GLLB-SC predicts that the (010) surface of SnSi5 (Imm2) (17.8 Å film, hydrogen-capped) has a computed band gap E_g of 0.95 eV.